Computed values

* (001)-oriented polar orthorhombic Hf0.5Zr0.5O2 (space group Pca2_1) between short-circuited (110)-oriented molybdenum electrodes, abrupt single-domain model, ordered alloy of 8 cation layers, bcc Mo coherently strained to the film, cubic fluorite as the polarization reference, full La substitution of the terminal cations and 1/2 O vacancies per terminal cation at the top interface, polarized downward: PBEsol with a finer k-mesh on r2SCAN+rVV10 geometries (remark: the same calculation in HSE06 missed its lab check) electron barrier (interface that the polarization points away from) 1.98 eV, electron barrier (interface that the polarization points toward) 1.22 eV, hole barrier (interface that the polarization points away from) 2.05 eV, hole barrier (interface that the polarization points toward) 2.82 eV
* short-circuited SrRuO3/BaTiO3/SrRuO3 (001) capacitor with a tetragonal P4mm film and SrO-terminated electrodes, 17 cation planes thick, ending in TiO2, cubic perovskite SrRuO3 strained to fit the film, abrupt single-domain model, with Zr in place of all the outermost cations at its top interface, polarized toward the top interface: HSE06 band edges on the r2SCAN+rVV10 line-up (remark: this method missed its lab check) electron barrier (interface that the polarization points away from) 1.61 eV, electron barrier (interface that the polarization points toward) 1.07 eV, hole barrier (interface that the polarization points away from) 1.72 eV, hole barrier (interface that the polarization points toward) 2.25 eV
* Pca2_1 HfO2(001) ferroelectric capacitor with Ni-terminated NiSi2(001) electrodes under short-circuit boundary conditions, ferroelectric: 8 cation layers, single domain, electrodes: fluorite-type NiSi2 strained to the ferroelectric, interfaces: abrupt, polarization reference: cubic fluorite: LDA on r2SCAN+rVV10 geometries (remark: the same calculation in HSE06 missed its lab check; the electrode is strained by up to 6.7%) electron barrier (interface that the polarization points away from) 2.43 eV, electron barrier (interface that the polarization points toward) 2.55 eV, hole barrier (interface that the polarization points away from) 1.89 eV, hole barrier (interface that the polarization points toward) 1.77 eV
* tetragonal P4mm PbTiO3(001) ferroelectric capacitor with Pt(001) electrodes under short-circuit boundary conditions, 17 cation planes thick, ending in TiO2, fcc Pt strained to fit the film, abrupt single-domain model: LDA on r2SCAN+rVV10 geometries (remark: the same calculation in HSE06 missed its lab check; a band edge may be pinned at the Fermi level) electron barrier (interface that the polarization points away from) 0.59 eV, electron barrier (interface that the polarization points toward) 0.11 eV, hole barrier (interface that the polarization points away from) 1.02 eV, hole barrier (interface that the polarization points toward) 1.51 eV
* shorted capacitor of polar (Pca21) Hf0.5Zr0.5O2 (001) on Ti-ended TiN(111) and under W(110), 8 cation planes thick, ordered alloy, rock-salt TiN and bcc W strained to fit the film, abrupt single-domain model, polarization counted from cubic fluorite, polarized toward the top interface: PBEsol with a finer k-mesh on r2SCAN+rVV10 geometries (remark: the same calculation in HSE06 missed its lab check) electron barrier (interface that the polarization points away from) 0.92 eV, electron barrier (interface that the polarization points toward) 1.63 eV, hole barrier (interface that the polarization points away from) 3.14 eV, hole barrier (interface that the polarization points toward) 2.43 eV
* short-circuited SrNbO3(001)/wurtzite AlN(0001)/SrNbO3(001) capacitor with NbO2-terminated electrodes, 8 cation layers thick, cubic perovskite SrNbO3 strained to match the film, single domain with abrupt interfaces: RPBE on r2SCAN+rVV10 geometries (remark: the same calculation in HSE06 missed its lab check; the electrode is strained by up to 5.7%; an electrode reconstructed) electron barrier (interface that the polarization points away from) 2.14 eV, electron barrier (interface that the polarization points toward) 1.78 eV, hole barrier (interface that the polarization points away from) 2.19 eV, hole barrier (interface that the polarization points toward) 2.55 eV
* WZ AlN(0001) between (0001)-oriented titanium plates with no voltage across them, 8 cation planes thick, hcp Ti strained to fit the film, single domain: PBEsol on r2SCAN+rVV10 geometries (remark: the same calculation in HSE06 missed its lab check; the electrode is strained by up to 5.9%; an interface reacted) electron barrier (interface that the polarization points away from) 1.70 eV, electron barrier (interface that the polarization points toward) 2.67 eV, hole barrier (interface that the polarization points away from) 2.55 eV, hole barrier (interface that the polarization points toward) 1.58 eV
* (001)-oriented polar orthorhombic Hf0.5Zr0.5O2 (space group Pca2_1) between short-circuited (110)-oriented tungsten electrodes, 8 cation planes thick, ordered alloy, bcc W strained to fit the film, abrupt single-domain model, polarization counted from cubic fluorite, with Ti in place of all the outermost cations at its top interface, polarized away from the top interface: RPBE on r2SCAN+rVV10 geometries (remark: the same calculation in HSE06 missed its lab check) electron barrier (interface that the polarization points away from) 1.62 eV, electron barrier (interface that the polarization points toward) 1.76 eV, hole barrier (interface that the polarization points away from) 2.57 eV, hole barrier (interface that the polarization points toward) 2.43 eV
* shorted ferroelectric capacitor of (001)-oriented ZrO2 (space group Pca2_1) with SrO-terminated SrVO3(001) electrodes, 8 cation planes thick, cubic perovskite SrVO3 strained to fit the film, abrupt single-domain model, polarization counted from cubic fluorite: spin-polarized r2SCAN+rVV10 on geometries relaxed without spin (remark: the same calculation in HSE06 missed its lab check; the electrode is strained by up to 6.3%; sensitive to spin) electron barrier (interface that the polarization points away from) 1.80 eV, electron barrier (interface that the polarization points toward) 2.08 eV, hole barrier (interface that the polarization points away from) 2.60 eV, hole barrier (interface that the polarization points toward) 2.32 eV
* (001)-oriented polar orthorhombic ZrO2 (space group Pca2_1) between short-circuited (0001)-oriented zirconium electrodes, t = 8 cation layers, hcp Zr strained to film, monodomain, abrupt interfaces, P = 0 for cubic fluorite: PBEsol on r2SCAN+rVV10 geometries (remark: the same calculation in HSE06 missed its lab check; the electrode is strained by up to 6.2%; an electrode reconstructed) electron barrier (interface that the polarization points away from) 0.43 eV, electron barrier (interface that the polarization points toward) 0.63 eV, hole barrier (interface that the polarization points away from) 3.38 eV, hole barrier (interface that the polarization points toward) 3.18 eV
* wurtzite Al0.67Sc0.33N(0001) thin-film capacitor with its top and bottom Al(111) electrodes shorted together, 8 cation planes thick, ordered alloy with zigzag chains of the rarer cation, fcc Al strained to fit the film, abrupt single-domain model, with 1/3 H added for each outermost cation at its top interface, polarized away from the top interface: r2SCAN+rVV10 (remark: the same calculation in HSE06 missed its lab check; an electrode reconstructed) electron barrier (interface that the polarization points away from) 1.01 eV, electron barrier (interface that the polarization points toward) 1.19 eV, hole barrier (interface that the polarization points away from) 2.35 eV, hole barrier (interface that the polarization points toward) 2.17 eV
* KNbO3(001) thin-film capacitor (polar tetragonal P4mm phase) with Co-terminated CoAl(001) electrodes at zero bias (short circuit), KO-terminated film of 17 cation planes, CoAl electrodes (CsCl structure) coherently strained to the film, sharp interfaces, monodomain: LDA on r2SCAN+rVV10 geometries (remark: the same calculation in HSE06 missed its lab check; sensitive to spin; carriers spilled into the film in r2SCAN+rVV10, so barriers and fields reflect a pinned band edge, not the interface) electron barrier (interface that the polarization points away from) 0.47 eV, electron barrier (interface that the polarization points toward) -0.17 eV, hole barrier (interface that the polarization points away from) 1.04 eV, hole barrier (interface that the polarization points toward) 1.69 eV
* wurtzite Al0.67Sc0.33N(0001) thin-film capacitor with its top and bottom Pt(111) electrodes shorted together, 8 cation planes thick, ordered alloy with zigzag chains of the rarer cation, fcc Pt strained to fit the film, abrupt single-domain model, with Al in place of all the outermost cations at its top interface, polarized away from the top interface: RPBE on r2SCAN+rVV10 geometries (remark: the same calculation in HSE06 missed its lab check) electron barrier (interface that the polarization points away from) 1.73 eV, electron barrier (interface that the polarization points toward) 1.95 eV, hole barrier (interface that the polarization points away from) 1.24 eV, hole barrier (interface that the polarization points toward) 1.02 eV
* (111)-oriented polar orthorhombic Hf0.5Zr0.5O2 (space group Pca2_1) between short-circuited (0001)-oriented ruthenium electrodes, 6 cation planes thick, ordered alloy, hcp Ru strained to fit the film, abrupt single-domain model, polarization counted from cubic fluorite, with 1/2 O removed and 1/2 N added for each outermost cation at its top interface, polarized toward the top interface: LDA on r2SCAN+rVV10 geometries (remark: the same calculation in HSE06 missed its lab check) electron barrier (interface that the polarization points away from) 1.47 eV, electron barrier (interface that the polarization points toward) 1.35 eV, hole barrier (interface that the polarization points away from) 2.50 eV, hole barrier (interface that the polarization points toward) 2.62 eV
* wurtzite Al0.67Sc0.33N(0001) thin-film capacitor with its top and bottom Mo(110) electrodes shorted together, film thickness: 10 cation planes, alloy order: zigzag minority-cation chains, electrodes: bcc Mo strained to the film, interfaces: abrupt, single domain: PBEsol on r2SCAN+rVV10 geometries (remark: the same calculation in HSE06 missed its lab check) electron barrier (interface that the polarization points away from) 0.80 eV, electron barrier (interface that the polarization points toward) 1.17 eV, hole barrier (interface that the polarization points away from) 2.04 eV, hole barrier (interface that the polarization points toward) 1.68 eV
* a shorted capacitor of tetragonal (P4mm) BaTiO3 (001) between Rh(001) electrodes, 17 cation planes thick, ending in TiO2, fcc Rh strained to fit the film, abrupt single-domain model: TASK on r2SCAN+rVV10 geometries (remark: the same calculation in HSE06 missed its lab check; carriers spilled into the film in r2SCAN+rVV10, so barriers and fields reflect a pinned band edge, not the interface) electron barrier (interface that the polarization points away from) 0.46 eV, electron barrier (interface that the polarization points toward) -0.31 eV, hole barrier (interface that the polarization points away from) 2.14 eV, hole barrier (interface that the polarization points toward) 2.92 eV
* WZ AlN(0001) between (0001)-oriented rhenium plates with no voltage across them, 8 cation planes thick, hcp Re strained to fit the film, abrupt single-domain model: PBEsol in Quantum ESPRESSO on r2SCAN+rVV10 geometries (remark: the same calculation in HSE06 missed its lab check) electron barrier (interface that the polarization points away from) 2.09 eV, electron barrier (interface that the polarization points toward) 2.37 eV, hole barrier (interface that the polarization points away from) 2.13 eV, hole barrier (interface that the polarization points toward) 1.85 eV
* a shorted capacitor of polar (Pca21) ZrO2 (111) between W-ended WN(0001) electrodes, 6 cation planes thick, NiAs-type WN strained to fit the film, abrupt single-domain model, polarization counted from cubic fluorite: PBEsol on r2SCAN+rVV10 geometries (remark: the same calculation in HSE06 missed its lab check) electron barrier (interface that the polarization points away from) 0.99 eV, electron barrier (interface that the polarization points toward) 1.54 eV, hole barrier (interface that the polarization points away from) 2.82 eV, hole barrier (interface that the polarization points toward) 2.27 eV
* a shorted capacitor of wurtzite ZnO (0001) between Pd(111) electrodes, 8 cation planes thick, fcc Pd strained to fit the film, abrupt single-domain model: LDA on r2SCAN+rVV10 geometries (remark: the same calculation in HSE06 missed its lab check; sensitive to spin; a band edge is near the Fermi level in r2SCAN+rVV10, so carriers may spill into the film) electron barrier (interface that the polarization points away from) -0.14 eV, electron barrier (interface that the polarization points toward) 0.02 eV, hole barrier (interface that the polarization points away from) 0.89 eV, hole barrier (interface that the polarization points toward) 0.73 eV
* BaTiO3(001) thin-film capacitor (polar tetragonal P4mm phase) with Co-terminated CoAl(001) electrodes at zero bias (short circuit), BaO-terminated film of 17 cation planes, CoAl electrodes (CsCl structure) coherently strained to the film, sharp interfaces, monodomain: PBEsol on r2SCAN+rVV10 geometries (remark: the same calculation in HSE06 missed its lab check; sensitive to spin; carriers spilled into the film in r2SCAN+rVV10, so barriers and fields reflect a pinned band edge, not the interface) electron barrier (interface that the polarization points away from) 0.41 eV, electron barrier (interface that the polarization points toward) -0.20 eV, hole barrier (interface that the polarization points away from) 1.40 eV, hole barrier (interface that the polarization points toward) 2.01 eV
* short-circuited SrRuO3/PbTiO3/SrRuO3 (001) capacitor with a tetragonal P4mm film and SrO-terminated electrodes, 9 cation planes thick, ending in TiO2, cubic perovskite SrRuO3 strained to fit the film, abrupt single-domain model, polarity named as it started: LDA on r2SCAN+rVV10 geometries (remark: the same calculation in HSE06 missed its lab check; the film is so thin that its interfaces distort its middle; the film lost most of its polarization as it relaxed; sensitive to spin) electron barrier (interface that the polarization points away from) 0.47 eV, electron barrier (interface that the polarization points toward) 0.44 eV, hole barrier (interface that the polarization points away from) 0.95 eV, hole barrier (interface that the polarization points toward) 0.98 eV
* a shorted capacitor of tetragonal (P4mm) BaTiO3 (001) between Ru-ended RuAl(001) electrodes, 16 cation planes thick, ending in TiO2 below and BaO above, CsCl-type RuAl strained to fit the film, abrupt single-domain model, polarized toward the top interface: PBEsol on r2SCAN+rVV10 geometries (remark: the same calculation in HSE06 missed its lab check; the electrode is strained by up to 5.9%; carriers spilled into the film in r2SCAN+rVV10, so barriers and fields reflect a pinned band edge, not the interface) electron barrier (interface that the polarization points away from) 0.44 eV, electron barrier (interface that the polarization points toward) -0.17 eV, hole barrier (interface that the polarization points away from) 1.36 eV, hole barrier (interface that the polarization points toward) 1.97 eV
* KNbO3(001) thin-film capacitor (polar tetragonal P4mm phase) with Ru-terminated RuAl(001) electrodes at zero bias (short circuit), NbO2-terminated film of 17 cation planes, RuAl electrodes (CsCl structure) coherently strained to the film, sharp interfaces, monodomain: PBEsol with a finer k-mesh on r2SCAN+rVV10 geometries (remark: the same calculation in HSE06 missed its lab check; the electrode is strained by up to 5.8%; sensitive to the k-mesh; carriers spilled into the film in r2SCAN+rVV10, so barriers and fields reflect a pinned band edge, not the interface) electron barrier (interface that the polarization points away from) 0.28 eV, electron barrier (interface that the polarization points toward) -0.28 eV, hole barrier (interface that the polarization points away from) 1.26 eV, hole barrier (interface that the polarization points toward) 1.82 eV
* a shorted capacitor of polar (Pca21) ZrO2 (001) between RuAl(110) electrodes, 8 cation planes thick, CsCl-type RuAl strained to fit the film, abrupt single-domain model, polarization counted from cubic fluorite: TASK on r2SCAN+rVV10 geometries (remark: the same calculation in HSE06 missed its lab check) electron barrier (interface that the polarization points away from) 1.92 eV, electron barrier (interface that the polarization points toward) 2.12 eV, hole barrier (interface that the polarization points away from) 3.20 eV, hole barrier (interface that the polarization points toward) 3.00 eV
* metal-ferroelectric-metal stack of (001)-oriented Pca2_1 Hf0.5Zr0.5O2 and Rh(001) electrodes at zero bias, 8 cation layers thick, ordered alloy, fcc Rh strained to match the film, abrupt interfaces, single domain, polarization relative to cubic fluorite: RPBE on r2SCAN+rVV10 geometries (remark: the same calculation in HSE06 missed its lab check; the electrode is strained by up to 6.2%; an electrode reconstructed) electron barrier (interface that the polarization points away from) 2.03 eV, electron barrier (interface that the polarization points toward) 2.40 eV, hole barrier (interface that the polarization points away from) 2.12 eV, hole barrier (interface that the polarization points toward) 1.76 eV
* Pca2_1 Hf0.5Zr0.5O2(001) ferroelectric capacitor with Si-terminated CoSi2(001) electrodes under short-circuit boundary conditions, 8 cation planes thick, ordered alloy, fluorite-type CoSi2 strained to fit the film, abrupt single-domain model, polarization counted from cubic fluorite, with 1 O removed for each outermost cation at its top interface, polarized away from the top interface: PBEsol with a finer k-mesh on r2SCAN+rVV10 geometries (remark: the same calculation in HSE06 missed its lab check; the electrode is strained by up to 5.1%) electron barrier (interface that the polarization points away from) 1.29 eV, electron barrier (interface that the polarization points toward) 1.32 eV, hole barrier (interface that the polarization points away from) 2.75 eV, hole barrier (interface that the polarization points toward) 2.72 eV
* short-circuited SrIrO3/BaTiO3/SrIrO3 (001) capacitor with a tetragonal P4mm film and IrO2-terminated electrodes, t_FE = 17 cation layers, BaO-terminated, cubic perovskite SrIrO3 strained to the FE lattice, sharp interfaces, single domain: TASK on r2SCAN+rVV10 geometries (remark: the same calculation in HSE06 missed its lab check; a band edge is near the Fermi level in r2SCAN+rVV10, so carriers may spill into the film) electron barrier (interface that the polarization points away from) 1.22 eV, electron barrier (interface that the polarization points toward) 0.32 eV, hole barrier (interface that the polarization points away from) 1.38 eV, hole barrier (interface that the polarization points toward) 2.28 eV
* a shorted capacitor of wurtzite Al0.67Sc0.33N (0001) between Re(0001) electrodes, 8 cation planes thick, ordered alloy with zigzag chains of the rarer cation, hcp Re strained to fit the film, abrupt single-domain model: HSE06 band edges on the r2SCAN+rVV10 line-up (remark: this method missed its lab check) electron barrier (interface that the polarization points away from) 1.55 eV, electron barrier (interface that the polarization points toward) 1.65 eV, hole barrier (interface that the polarization points away from) 2.69 eV, hole barrier (interface that the polarization points toward) 2.59 eV
* ZrB2(0001)/w-AlN(0001)/ZrB2(0001) junction in short circuit with Zr termination of both electrodes, idealized single-domain stack with sharp interfaces, film of 8 cation planes, its in-plane lattice imposed on ZrB2 (AlB2 prototype): TASK on r2SCAN+rVV10 geometries (remark: the same calculation in HSE06 missed its lab check) electron barrier (interface that the polarization points away from) 1.35 eV, electron barrier (interface that the polarization points toward) 3.62 eV, hole barrier (interface that the polarization points away from) 4.72 eV, hole barrier (interface that the polarization points toward) 2.45 eV
* a shorted capacitor of polar (Pca21) HfO2 (111) between Ir(111) electrodes, 6 cation planes thick, fcc Ir strained to fit the film, abrupt single-domain model, polarization counted from cubic fluorite: HSE06 band edges on the r2SCAN+rVV10 line-up (remark: this method missed its lab check) electron barrier (interface that the polarization points away from) 2.87 eV, electron barrier (interface that the polarization points toward) 3.01 eV, hole barrier (interface that the polarization points away from) 3.23 eV, hole barrier (interface that the polarization points toward) 3.09 eV
* a shorted capacitor of wurtzite AlN (0001) between Nb-ended NbN(111) electrodes, 8 cation planes thick, rock-salt NbN strained to fit the film, abrupt single-domain model: self-consistent HSE06 on r2SCAN+rVV10 geometries (remark: the same calculation in HSE06 missed its lab check; an electrode reconstructed; a hybrid is unreliable in the metal) electron barrier (interface that the polarization points away from) 3.00 eV, electron barrier (interface that the polarization points toward) 2.48 eV, hole barrier (interface that the polarization points away from) 2.65 eV, hole barrier (interface that the polarization points toward) 3.18 eV
* short-circuited VN(111)/Hf0.5Zr0.5O2(001)/VN(111) capacitor with a polar Pca2_1 film and V-terminated electrodes, thickness: 8 cation planes, alloy: ordered, electrodes: VN (B1) strained to the film, model: abrupt single-domain, P reference: cubic fluorite: PBEsol with a finer k-mesh on r2SCAN+rVV10 geometries (remark: the same calculation in HSE06 missed its lab check) electron barrier (interface that the polarization points away from) 1.05 eV, electron barrier (interface that the polarization points toward) 1.35 eV, hole barrier (interface that the polarization points away from) 3.00 eV, hole barrier (interface that the polarization points toward) 2.70 eV